Relaxed structures from a DFT study of these cases:
- an N dangling bond (backed by two Si) with added H near the interface of Si3N4 on the polar faces of GaN
- an N dangling bond (backed by two Si) near the interface of Si3N4 on the polar faces of GaN

They can include metastable forms and reference structures, such as a clean host or a free molecule. Learned potentials proposed many of the starting structures, and made any amorphous part.

A periodic cell (Ga75H20N146Si50, charge -1), relaxed in r2SCAN:
291
Lattice="11.4786 0 0 -0.4415 11.4701 0 -0.2932 -0.2245 23.9293" pbc="T T T"
H 7.25 10.31 0.024
N 10.157 1.237 0.46
N 0.032 6.631 0.547
N 9.185 4.408 0.691
N 6.994 1.97 0.809
N 3.841 2.716 0.841
N 0.764 3.57 0.842
N 6.131 4.984 0.765
N 2.166 8.859 0.829
N 10.536 9.639 0.783
N 4.302 11.094 0.779
N 1.685 0.435 0.855
N 3.057 5.779 0.874
N 8.302 7.358 0.926
N 5.263 8.082 0.892
N 7.417 10.407 1.015
Ga 8.744 2.499 1.244
Ga 10.134 7.84 1.34
Ga 9.231 10.98 1.314
Ga 6.527 0.275 1.442
Ga 3.375 0.905 1.449
Ga 0.399 1.684 1.356
Ga 5.69 3.176 1.404
Ga 10.951 4.878 1.415
Ga 4.755 6.263 1.408
Ga 1.78 7.031 1.36
Ga 0.839 10.184 1.381
Ga 2.582 4.085 1.461
Ga 7.846 5.561 1.455
Ga 3.916 9.342 1.486
Ga 6.999 8.618 1.553
N 0.355 1.743 3.34
N 8.796 2.506 3.272
N 10.967 4.834 3.341
N 10.104 7.848 3.308
N 9.219 10.938 3.3
N 6.532 0.197 3.4
N 3.474 0.949 3.405
N 5.653 3.263 3.369
N 2.57 4.003 3.408
N 7.874 5.551 3.379
N 4.815 6.319 3.383
N 1.691 7.091 3.351
N 3.908 9.365 3.408
N 0.813 10.123 3.36
N 7.001 8.614 3.46
Ga 1.681 0.452 3.981
Ga 10.09 1.238 3.989
Ga 7.012 1.998 3.953
Ga 3.9 2.735 4.025
Ga 0.802 3.511 3.995
Ga 9.21 4.268 3.979
Ga 6.102 5.031 4.017
Ga 3.024 5.808 3.976
Ga -0.053 6.603 4.012
Ga 8.351 7.336 4.012
Ga 2.12 8.863 4.017
Ga 10.529 9.647 3.972
Ga 7.455 10.429 4.002
Ga 5.228 8.085 4.053
Ga 4.343 11.159 4.052
N 7.006 1.987 5.929
N 9.213 4.275 5.932
N 3.021 5.805 5.945
N 10.526 9.647 5.934
N 1.686 0.457 5.958
N 10.091 1.223 5.956
N 3.901 2.743 5.977
N 0.808 3.51 5.953
N 6.114 5.033 5.96
N -0.068 6.583 5.961
N 8.342 7.344 5.955
N 5.225 8.095 5.989
N 2.129 8.875 5.967
N 7.452 10.414 5.956
N 4.341 11.159 5.997
Ga 6.558 0.209 6.597
Ga 3.444 0.965 6.619
Ga 0.378 1.731 6.621
Ga 8.761 2.492 6.584
Ga 5.672 3.243 6.59
Ga 2.575 4.023 6.598
Ga 10.978 4.788 6.589
Ga 7.883 5.553 6.562
Ga 4.782 6.299 6.597
Ga 1.711 7.085 6.591
Ga 10.102 7.878 6.6
Ga 7.003 8.625 6.575
Ga 3.893 9.371 6.61
Ga 0.807 10.15 6.617
Ga 9.214 10.911 6.608
N 8.757 2.496 8.536
N 5.665 3.236 8.541
N 10.992 4.788 8.54
N 7.878 5.564 8.498
N 4.787 6.286 8.544
N 1.716 7.086 8.533
N 10.108 7.903 8.549
N 6.995 8.626 8.518
N 3.891 9.355 8.548
N 6.546 0.193 8.558
N 3.444 0.965 8.574
N 0.387 1.727 8.593
N 2.576 4.017 8.557
N 0.814 10.145 8.587
N 9.212 10.907 8.569
Ga 9.204 4.3 9.129
Ga -0.055 6.598 9.139
Ga 8.333 7.352 9.121
Ga 5.232 8.081 9.14
Ga 10.084 1.226 9.196
Ga 6.991 1.978 9.189
Ga 3.896 2.748 9.218
Ga 0.832 3.512 9.243
Ga 6.127 5.015 9.159
Ga 3.012 5.798 9.2
Ga 2.132 8.857 9.222
Ga 7.442 10.397 9.191
Ga 4.317 11.14 9.177
Ga 1.704 0.44 9.28
Ga 10.544 9.679 9.287
N 9.198 4.339 11.049
N 8.344 7.373 11.033
N 10.06 1.239 11.133
N 6.141 4.981 11.109
N 3.005 5.798 11.143
N -0.06 6.63 11.056
N 5.244 8.043 11.073
N 4.275 11.091 11.111
N 6.991 1.959 11.154
N 3.895 2.753 11.17
N 0.828 3.523 11.238
N 2.145 8.829 11.175
N 7.426 10.393 11.157
N 1.712 0.422 11.254
N 10.552 9.74 11.316
Ga 6.472 0.156 11.721
Ga 8.773 2.563 11.7
Ga 10.96 4.863 11.661
Ga 7.872 5.619 11.722
Ga 4.796 6.248 11.709
Ga 10.091 7.893 11.733
Ga 6.997 8.583 11.703
Ga 5.665 3.212 11.781
Ga 1.674 7.047 11.818
Ga 3.931 9.28 11.753
Ga 3.48 0.958 11.867
Ga 0.35 1.706 11.853
Ga 2.604 4.048 11.931
Ga 9.124 10.998 11.879
Ga 0.93 10.1 12.013
H 3.701 1.099 13.438
H 0.214 1.508 13.387
N 8.942 2.948 13.545
N 6.1 0.003 13.552
N 10.795 5.193 13.588
N 8.084 5.769 13.634
N 5.014 6.096 13.601
N 9.997 7.812 13.625
N 6.984 8.272 13.586
N 1.401 7.122 13.735
N 4.062 8.676 13.737
N 2.953 4.27 13.8
N 9.029 -0.017 13.926
N 5.582 3.128 13.867
N 1.574 9.809 13.947
H -0.017 4.526 14.018
H 6.555 3.38 14.083
Si 9.153 4.565 14.091
H 4.265 9.611 14.125
Si 8.402 7.414 14.152
Si 5.498 7.604 14.197
Si -0.218 6.831 14.27
Si 4.557 4.643 14.362
H 0.451 2.651 14.466
Si 2.385 8.329 14.48
H 9.33 10.959 14.481
Si 5.619 1.33 14.602
Si 6.964 11.168 14.618
Si 8.847 1.712 14.713
N 0.551 3.4 15.153
Si 0.899 10.591 15.243
N 7.271 1.367 15.28
Si 2.174 3.901 15.273
N 1.528 0.796 15.501
N 10.675 10.63 15.651
N 3.375 2.734 15.846
N 9.202 4.31 15.752
N 4.662 0.457 15.908
N 10.117 1.826 15.883
N 5.696 7.643 15.904
N 8.468 7.855 15.851
N 6.587 10.164 15.919
N -0.387 6.784 16.011
N 4.714 4.827 16.089
Si 10.615 3.448 16.2
N 2.81 8.032 16.16
Si -0.103 0.787 16.283
Si 3.02 1.174 16.284
H 9.026 5.085 16.379
N 1.958 5.257 16.39
Si 7.041 8.583 16.446
Si 9.803 7.573 16.899
Si 4.376 7.92 16.9
N 1.286 10.005 16.876
Si 5.276 10.858 16.927
Si 4.543 3.336 16.988
H 6.471 2.103 17.103
Si 3.447 5.388 17.204
Si 0.498 5.736 17.157
Si -0.37 10.18 17.281
N 4.245 9.57 17.523
N 11.086 4.222 17.614
Si 2.508 9.159 17.6
N 5.704 2.365 17.728
N 2.581 1.351 17.929
H 6.804 6.049 17.861
N 10.299 8.904 17.93
N -0.143 0.285 17.984
N 9.386 6.43 18.084
N 4.066 6.693 18.1
N 6.844 0.102 18.167
N 3.494 3.996 18.197
N 7.087 8.769 18.152
H 1.986 0.632 18.315
N 0.604 6.749 18.582
Si 7.925 5.986 18.814
Si 2.67 2.727 18.947
Si 7.389 10.367 18.881
N 9.721 2.216 19.145
Si 10.05 3.808 19.07
Si 5.942 1.273 19.153
N 2.112 8.847 19.333
Si 10.328 0.737 19.385
N 8.363 4.446 19.372
Si 10.562 6.488 19.365
N 8.991 10.667 19.5
Si 10.117 9.296 19.638
Si 6.505 8.131 19.718
Si 4.277 6.274 19.829
Si 1.6 7.264 19.937
N 4.987 -0.069 19.958
N 1.325 3.024 19.995
N 3.828 2.295 20.114
N 10.93 4.97 20.074
N 5.427 4.903 20.178
N 2.567 5.864 20.272
N 7.498 6.876 20.258
N 9.908 7.763 20.312
N 4.896 7.927 20.268
N 6.647 9.758 20.319
N 6.401 2.464 20.386
Si 7.138 4.011 20.441
N 2.148 0.319 20.513
Si 1.111 4.646 20.609
N -0.022 9.881 20.595
Si 1.716 10.063 20.581
Si 3.781 0.741 20.792
Si 4.902 3.367 20.755
Si 4.787 9.737 20.802
Si 1.118 1.585 21.067
H -0.386 10.715 21.09
N 11.003 0.889 21.193
Si 8.702 7.377 21.465
H 0.167 8.236 21.526
N 0.71 7.372 21.573
N 3.141 9.871 21.679
Si 7.27 10.094 21.917
N 8.367 0.277 22.168
N 7.367 4.29 22.187
N 0.779 4.829 22.329
N 8.216 8.747 22.331
N 4.519 3.635 22.419
N 9.547 6.028 22.371
N 5.535 10.14 22.411
H 7.561 0.828 22.484
N 4.081 0.938 22.475
Si 9.819 1.248 22.486
N 10.126 3.031 22.538
N 1.679 2.295 22.553
H 5.504 6.122 22.573
Si -0.162 6.236 22.64
Si 8.975 4.393 22.835
Si 5.792 4.72 22.938
Si 3.427 2.405 23.043
Si 0.383 3.35 23.044
Si 4.053 10.824 22.952
H 1.928 8.632 23.735
H 10.167 9.4 23.691
H 7.958 7.289 23.843
H 5.01 7.914 23.801

A periodic cell (Ga75H20N146Si50, charge -1), relaxed in r2SCAN:
291
Lattice="11.4786 0 0 -0.4415 11.4701 0 -0.2932 -0.2245 23.9293" pbc="T T T"
H 7.231 10.309 0.015
N 10.132 1.236 0.461
N 0.005 6.638 0.559
N 9.167 4.406 0.685
N 1.663 0.436 0.845
N 6.969 1.968 0.814
N 0.741 3.562 0.845
N 6.104 4.983 0.8
N 2.146 8.858 0.829
N 10.514 9.638 0.783
N 4.283 11.091 0.774
N 3.808 2.709 0.852
N 3.036 5.779 0.889
N 8.283 7.354 0.92
N 5.243 8.078 0.896
N 7.398 10.403 1.007
Ga 8.72 2.503 1.244
Ga 10.111 7.843 1.347
Ga 9.21 10.978 1.315
Ga 6.508 0.271 1.441
Ga 0.376 1.68 1.36
Ga 5.665 3.171 1.414
Ga 10.926 4.875 1.416
Ga 4.734 6.262 1.426
Ga 1.759 7.032 1.368
Ga 0.818 10.184 1.376
Ga 3.354 0.898 1.452
Ga 2.558 4.084 1.468
Ga 7.829 5.556 1.458
Ga 6.98 8.614 1.549
Ga 3.898 9.341 1.484
N 0.341 1.74 3.342
N 8.781 2.505 3.273
N 10.953 4.831 3.341
N 10.089 7.847 3.312
N 9.205 10.936 3.299
N 6.519 0.192 3.4
N 3.46 0.944 3.406
N 5.637 3.257 3.378
N 2.555 4 3.414
N 7.863 5.549 3.383
N 4.801 6.317 3.396
N 1.677 7.09 3.357
N 3.896 9.363 3.407
N 0.8 10.121 3.357
N 6.989 8.611 3.458
Ga 1.667 0.448 3.984
Ga 10.076 1.236 3.99
Ga 7 1.993 3.955
Ga 3.886 2.731 4.029
Ga 0.788 3.508 3.998
Ga 9.198 4.265 3.982
Ga 6.09 5.027 4.019
Ga 3.01 5.805 3.982
Ga -0.068 6.601 4.015
Ga 8.337 7.333 4.015
Ga 2.108 8.862 4.017
Ga 10.516 9.646 3.972
Ga 7.442 10.425 4.003
Ga 5.217 8.084 4.056
Ga 4.332 11.155 4.052
N 7.001 1.982 5.93
N 9.208 4.271 5.934
N 3.015 5.801 5.948
N 10.52 9.644 5.934
N 1.68 0.453 5.959
N 10.085 1.22 5.955
N 3.895 2.738 5.98
N 0.802 3.507 5.955
N 6.109 5.028 5.962
N -0.074 6.579 5.963
N 8.335 7.341 5.957
N 5.221 8.093 5.991
N 2.124 8.873 5.967
N 7.447 10.41 5.957
N 4.337 11.155 5.997
Ga 6.554 0.205 6.599
Ga 3.44 0.96 6.619
Ga 0.372 1.728 6.622
Ga 8.757 2.489 6.586
Ga 5.669 3.239 6.591
Ga 2.57 4.019 6.6
Ga 10.973 4.784 6.592
Ga 7.878 5.549 6.564
Ga 4.779 6.295 6.598
Ga 1.706 7.082 6.59
Ga 10.096 7.875 6.601
Ga 6.999 8.622 6.578
Ga 3.889 9.368 6.61
Ga 0.801 10.146 6.617
Ga 9.209 10.908 6.609
N 8.76 2.492 8.537
N 5.671 3.231 8.543
N 10.994 4.784 8.542
N 7.881 5.559 8.5
N 4.792 6.282 8.544
N 1.719 7.082 8.53
N 10.108 7.899 8.549
N 7 8.623 8.521
N 3.895 9.352 8.548
N 6.549 0.19 8.56
N 3.447 0.959 8.572
N 0.388 1.723 8.593
N 2.579 4.012 8.557
N 0.816 10.14 8.584
N 9.214 10.905 8.569
Ga 9.207 4.295 9.133
Ga -0.052 6.595 9.136
Ga 8.335 7.345 9.125
Ga 5.237 8.076 9.14
Ga 10.086 1.223 9.199
Ga 6.997 1.974 9.192
Ga 3.901 2.742 9.214
Ga 0.836 3.508 9.244
Ga 6.132 5.011 9.163
Ga 3.017 5.795 9.196
Ga 2.136 8.853 9.216
Ga 7.445 10.394 9.193
Ga 4.321 11.136 9.18
Ga 1.707 0.435 9.275
Ga 10.546 9.675 9.285
N 8.351 7.362 11.038
N 10.069 1.238 11.137
N 9.208 4.333 11.053
N 6.153 4.975 11.114
N 3.018 5.796 11.138
N -0.051 6.627 11.051
N 5.256 8.039 11.071
N 4.289 11.087 11.114
N 1.721 0.416 11.244
N 7.007 1.955 11.157
N 3.909 2.743 11.163
N 0.841 3.518 11.24
N 2.157 8.824 11.166
N 7.436 10.39 11.16
N 10.56 9.736 11.312
Ga 6.484 0.154 11.727
Ga 8.786 2.563 11.716
Ga 10.971 4.859 11.658
Ga 7.885 5.608 11.739
Ga 4.809 6.245 11.71
Ga 10.099 7.889 11.729
Ga 7.009 8.579 11.702
Ga 3.942 9.275 11.747
Ga 0.362 1.698 11.848
Ga 5.676 3.204 11.777
Ga 1.685 7.044 11.809
Ga 3.487 0.952 11.867
Ga 2.627 4.043 11.918
Ga 9.135 10.996 11.881
Ga 0.941 10.095 12.001
H 3.686 1.089 13.433
H 0.231 1.478 13.381
N 6.128 0.018 13.562
N 8.966 2.953 13.565
N 10.815 5.197 13.578
N 5.046 6.099 13.602
N 10.008 7.81 13.62
N 7.003 8.272 13.586
N 8.103 5.755 13.657
N 1.418 7.121 13.725
N 4.083 8.675 13.728
N 3.019 4.26 13.774
N 9.053 -0.014 13.93
N 5.624 3.122 13.868
N 1.601 9.806 13.925
H 0.012 4.532 14.003
H 6.603 3.368 14.066
Si 9.19 4.568 14.123
H 4.281 9.611 14.116
Si 8.415 7.407 14.153
Si 5.517 7.609 14.196
Si -0.203 6.831 14.255
H 0.518 2.648 14.399
Si 4.611 4.639 14.359
Si 2.407 8.326 14.467
H 9.358 10.954 14.475
Si 5.662 1.34 14.617
Si 6.992 11.172 14.626
Si 8.887 1.714 14.73
N 0.609 3.402 15.082
Si 2.222 3.914 15.234
Si 0.921 10.573 15.223
N 7.309 1.368 15.301
N 1.553 0.775 15.503
N 10.693 10.603 15.614
N 3.393 2.733 15.838
N 9.314 4.314 15.782
N 8.476 7.838 15.848
N 4.685 0.464 15.912
N 10.182 1.82 15.878
N 5.706 7.651 15.903
N 6.609 10.167 15.925
N -0.363 6.776 15.996
N 4.77 4.81 16.092
N 2.837 8.045 16.148
Si 10.719 3.434 16.182
Si -0.076 0.745 16.278
Si 3.04 1.174 16.274
N 2.049 5.319 16.302
Si 7.058 8.578 16.447
H 9.09 5.019 16.478
N 1.285 9.966 16.85
Si 9.791 7.507 16.9
Si 4.393 7.931 16.903
Si 5.293 10.862 16.93
Si 4.551 3.329 16.989
H 6.476 2.118 17.13
Si 0.605 5.786 17.101
Si 3.499 5.399 17.177
Si -0.373 10.114 17.238
N -0.107 4.191 17.545
N 4.253 9.581 17.53
Si 2.518 9.156 17.589
N 5.694 2.36 17.744
N 2.586 1.357 17.927
H 6.794 6.091 17.877
N 10.277 8.861 17.905
N -0.121 0.204 17.962
N 9.368 6.332 18.053
N 4.064 6.703 18.102
N 7.084 8.779 18.148
N 6.855 0.116 18.176
N 3.471 4 18.177
H 2.02 0.617 18.321
N 0.603 6.759 18.549
Si 7.899 5.871 18.841
Si 2.623 2.748 18.916
Si 7.385 10.364 18.875
N 9.956 2.237 19.047
Si 10.926 3.543 19.097
Si 5.95 1.279 19.162
Si 10.361 0.689 19.346
Si 10.539 6.412 19.308
N 2.103 8.852 19.322
N 8.234 4.377 19.428
N 8.991 10.649 19.481
Si 10.109 9.252 19.612
Si 6.504 8.131 19.705
Si 4.266 6.309 19.845
N 4.946 -0.009 19.942
N 1.14 3.056 19.897
Si 1.559 7.286 19.923
N -0.432 4.971 20.07
N 3.607 2.391 20.241
N 5.316 4.94 20.236
N 7.489 6.89 20.249
N 2.552 5.899 20.298
N 9.918 7.707 20.27
N 4.883 7.956 20.259
N 6.621 9.776 20.307
N 6.256 2.478 20.415
N 2.113 0.309 20.506
Si 7.054 4.022 20.468
N -0.039 9.855 20.579
Si 1.701 10.055 20.575
Si 1.191 4.749 20.704
Si 3.735 0.781 20.795
Si 4.796 3.408 20.785
Si 4.774 9.756 20.789
Si 1.076 1.54 21.094
H -0.42 10.666 21.094
N 10.976 0.857 21.216
Si 8.694 7.37 21.43
H 0.131 8.232 21.524
N 0.693 7.382 21.585
N 3.128 9.881 21.665
Si 7.263 10.1 21.901
N 8.341 0.292 22.153
N 7.308 4.277 22.229
N 8.238 8.765 22.292
N 0.789 4.852 22.392
N 9.536 6.017 22.355
N 5.522 10.158 22.398
H 7.532 0.834 22.476
N 4.041 0.941 22.479
Si 9.794 1.245 22.497
N 1.65 2.325 22.518
N 10.109 3.032 22.529
N 4.472 3.654 22.465
H 5.467 6.13 22.621
Si -0.189 6.251 22.66
Si 8.936 4.391 22.817
Si 4.036 10.829 22.945
Si 0.348 3.355 23.049
Si 5.757 4.724 22.974
Si 3.402 2.41 23.054
H 1.907 8.624 23.736
H 10.135 9.395 23.69
H 7.946 7.272 23.835
H 4.987 7.898 23.805

A periodic cell (Ga75H20N146Si50, net moment 1 μB), relaxed in r2SCAN:
291
Lattice="11.4786 0 0 -0.4415 11.4701 0 -0.2932 -0.2245 23.9293" pbc="T T T"
H 7.216 10.312 0.013
N 10.13 1.232 0.451
N 0.002 6.635 0.552
N 9.161 4.405 0.689
N 1.661 0.432 0.832
N 6.965 1.965 0.802
N 0.736 3.558 0.841
N 6.091 4.979 0.814
N 2.144 8.856 0.831
N 10.512 9.635 0.78
N 4.282 11.089 0.776
N 3.8 2.704 0.853
N 3.032 5.777 0.879
N 8.279 7.351 0.917
N 5.238 8.075 0.9
N 7.395 10.4 1.002
Ga 8.712 2.499 1.255
Ga 9.208 10.973 1.317
Ga 6.508 0.27 1.449
Ga 0.376 1.674 1.364
Ga 5.66 3.161 1.426
Ga 10.925 4.871 1.423
Ga 4.721 6.265 1.443
Ga 1.758 7.03 1.373
Ga 10.107 7.842 1.351
Ga 0.816 10.182 1.382
Ga 3.346 0.891 1.46
Ga 2.555 4.085 1.474
Ga 7.823 5.557 1.467
Ga 3.894 9.338 1.491
Ga 6.976 8.611 1.553
N 0.339 1.738 3.339
N 8.778 2.503 3.272
N 10.951 4.83 3.342
N 10.087 7.845 3.31
N 9.202 10.935 3.296
N 6.517 0.192 3.401
N 3.456 0.942 3.408
N 5.635 3.253 3.381
N 2.552 4 3.414
N 7.859 5.548 3.386
N 4.795 6.316 3.403
N 1.674 7.089 3.356
N 3.893 9.362 3.41
N 0.798 10.121 3.357
N 6.986 8.61 3.458
Ga 1.664 0.446 3.992
Ga 10.074 1.234 3.993
Ga 6.997 1.991 3.965
Ga 3.882 2.729 4.034
Ga 0.786 3.506 4.002
Ga 9.195 4.265 3.986
Ga 6.086 5.026 4.025
Ga 3.005 5.804 3.992
Ga -0.07 6.601 4.018
Ga 8.334 7.333 4.019
Ga 2.106 8.861 4.021
Ga 10.514 9.645 3.975
Ga 7.441 10.423 4.007
Ga 5.214 8.084 4.062
Ga 4.329 11.154 4.058
N 7 1.982 5.933
N 9.207 4.271 5.935
N 10.519 9.644 5.934
N 1.678 0.454 5.961
N 10.084 1.22 5.955
N 3.893 2.738 5.982
N 0.8 3.507 5.956
N 6.107 5.028 5.965
N 3.013 5.801 5.953
N -0.076 6.58 5.964
N 8.334 7.341 5.958
N 5.22 8.094 5.994
N 2.122 8.873 5.969
N 7.446 10.41 5.958
N 4.336 11.156 5.999
Ga 6.553 0.204 6.601
Ga 3.439 0.96 6.623
Ga 0.371 1.728 6.626
Ga 8.756 2.489 6.588
Ga 5.667 3.239 6.595
Ga 2.568 4.019 6.603
Ga 10.972 4.785 6.594
Ga 7.877 5.549 6.566
Ga 4.778 6.296 6.601
Ga 1.704 7.083 6.594
Ga 10.094 7.875 6.602
Ga 6.998 8.622 6.581
Ga 3.887 9.368 6.614
Ga 0.8 10.147 6.62
Ga 9.208 10.909 6.611
N 8.761 2.494 8.538
N 5.671 3.232 8.544
N 10.994 4.786 8.544
N 7.881 5.561 8.502
N 4.792 6.284 8.546
N 1.719 7.085 8.533
N 6.999 8.624 8.523
N 6.549 0.19 8.561
N 3.447 0.96 8.575
N 0.389 1.724 8.597
N 2.579 4.014 8.559
N 10.108 7.901 8.55
N 3.894 9.354 8.552
N 0.816 10.144 8.588
N 9.215 10.907 8.57
Ga 9.206 4.297 9.131
Ga -0.052 6.598 9.135
Ga 8.335 7.348 9.125
Ga 5.237 8.078 9.141
Ga 10.087 1.226 9.199
Ga 6.998 1.974 9.191
Ga 3.901 2.743 9.213
Ga 0.837 3.51 9.244
Ga 6.132 5.013 9.16
Ga 3.017 5.797 9.195
Ga 2.135 8.856 9.219
Ga 7.446 10.395 9.191
Ga 4.321 11.138 9.18
Ga 1.708 0.438 9.28
Ga 10.546 9.678 9.283
N 8.351 7.366 11.04
N 10.07 1.243 11.138
N 9.208 4.336 11.053
N 6.154 4.978 11.112
N 3.02 5.8 11.138
N -0.049 6.633 11.052
N 5.257 8.042 11.076
N 4.29 11.09 11.116
N 7.008 1.955 11.157
N 3.911 2.745 11.162
N 0.843 3.523 11.242
N 2.156 8.83 11.172
N 7.439 10.391 11.159
N 1.725 0.421 11.255
N 10.562 9.74 11.313
Ga 10.972 4.864 11.649
Ga 6.487 0.152 11.722
Ga 8.785 2.565 11.711
Ga 7.884 5.612 11.731
Ga 4.81 6.247 11.706
Ga 10.1 7.895 11.725
Ga 7.01 8.583 11.703
Ga 3.942 9.278 11.745
Ga 0.363 1.704 11.849
Ga 5.679 3.207 11.768
Ga 1.688 7.047 11.805
Ga 3.495 0.957 11.866
Ga 2.63 4.046 11.911
Ga 9.137 10.999 11.872
Ga 0.938 10.1 12.002
H 3.735 1.103 13.438
H 0.224 1.489 13.383
N 6.131 0.003 13.558
N 8.957 2.959 13.565
N 10.815 5.205 13.572
N 5.051 6.1 13.601
N 10.009 7.82 13.621
N 7.003 8.281 13.593
N 8.102 5.762 13.652
N 1.424 7.122 13.725
N 4.079 8.676 13.737
N 3.032 4.257 13.769
N 9.052 -0.009 13.932
N 5.63 3.119 13.861
N 1.589 9.807 13.946
H 0.017 4.543 13.988
H 6.611 3.357 14.059
Si 9.189 4.574 14.109
Si 8.417 7.411 14.146
H 4.281 9.614 14.117
Si -0.199 6.839 14.242
Si 5.515 7.611 14.193
Si 4.626 4.636 14.349
H 0.526 2.662 14.378
Si 2.404 8.331 14.47
H 9.355 10.96 14.474
Si 5.651 1.332 14.594
Si 6.992 11.168 14.625
Si 8.877 1.716 14.722
N 0.621 3.408 15.07
Si 2.235 3.915 15.223
Si 0.911 10.578 15.241
N 7.299 1.365 15.298
N 1.546 0.783 15.504
N 10.684 10.619 15.644
N 3.397 2.73 15.839
N 9.32 4.334 15.774
N 4.683 0.457 15.909
N 10.175 1.84 15.87
N 5.701 7.646 15.905
N 8.48 7.832 15.852
N 6.611 10.163 15.932
N -0.346 6.791 15.991
N 4.79 4.8 16.089
Si 10.726 3.451 16.155
N 2.826 8.058 16.163
Si -0.082 0.77 16.271
Si 3.041 1.168 16.264
N 2.072 5.32 16.298
H 9.143 5.08 16.435
Si 7.056 8.572 16.438
Si 9.813 7.527 16.886
Si 4.389 7.935 16.904
N 1.278 9.999 16.886
Si 5.287 10.858 16.922
Si 4.566 3.317 16.978
H 6.47 2.076 17.1
Si 0.631 5.802 17.084
Si 3.523 5.389 17.171
Si -0.382 10.153 17.27
N -0.09 4.201 17.524
N 4.255 9.579 17.544
Si 2.515 9.166 17.594
N 5.718 2.357 17.738
H 6.832 5.937 17.805
N 2.603 1.345 17.922
N 10.276 8.877 17.914
N -0.149 0.264 17.98
N 9.406 6.323 18.039
N 4.087 6.692 18.103
N 7.086 8.748 18.149
N 6.854 0.104 18.176
N 3.494 3.992 18.178
H 2.057 0.599 18.33
N 0.626 6.769 18.54
Si 7.938 5.885 18.779
Si 2.635 2.738 18.899
Si 7.375 10.346 18.87
N 9.898 2.306 19.011
Si 10.973 3.564 19.072
Si 5.951 1.271 19.154
Si 10.576 6.429 19.305
N 2.111 8.85 19.333
Si 10.314 0.724 19.359
N 8.973 10.663 19.479
N 8.298 4.443 19.594
Si 10.1 9.263 19.62
Si 6.496 8.109 19.705
Si 4.267 6.302 19.842
N 4.952 -0.007 19.946
N 1.138 3.044 19.873
Si 1.576 7.284 19.925
N -0.409 4.978 20.054
N 3.597 2.378 20.24
N 5.333 4.924 20.237
N 7.499 6.831 20.21
N 2.564 5.887 20.3
N 9.909 7.706 20.259
N 4.889 7.931 20.278
N 6.617 9.751 20.302
N 6.263 2.493 20.399
N 2.107 0.301 20.502
Si 6.987 4.055 20.534
N -0.048 9.855 20.589
Si 1.697 10.048 20.581
Si 1.202 4.747 20.709
Si 3.73 0.767 20.799
Si 4.773 3.394 20.79
Si 4.771 9.751 20.793
Si 1.071 1.536 21.079
H -0.423 10.678 21.086
N 10.95 0.884 21.171
Si 8.705 7.34 21.427
H 0.135 8.224 21.516
N 0.692 7.37 21.571
N 3.129 9.883 21.663
Si 7.254 10.082 21.899
N 8.339 0.275 22.151
N 7.289 4.299 22.253
N 9.539 6.001 22.342
N 8.211 8.727 22.265
N 0.788 4.843 22.387
N 5.519 10.153 22.394
H 7.539 0.793 22.533
N 4.038 0.937 22.479
Si 9.783 1.242 22.506
N 1.637 2.316 22.505
N 10.096 3.03 22.523
N 4.454 3.651 22.462
H 5.43 6.124 22.623
Si -0.184 6.245 22.665
Si 8.932 4.385 22.835
Si 0.34 3.348 23.049
Si 5.725 4.727 23.004
Si 4.036 10.828 22.954
Si 3.389 2.399 23.062
H 1.907 8.624 23.738
H 10.15 9.395 23.688
H 7.937 7.269 23.833
H 4.978 7.889 23.809
